DFT results

## CaInF6 (Fm-3m)
HSE06 hybrid DFT results
remark: without LO-TO splitting
highest phonon wavenumber at q = 0 (without LO–TO splitting): 536 cm-1

## Co₃Si (P6₃/mmc, #194)
DFT-LDA results
atomic volume: 9.9 Å³/atom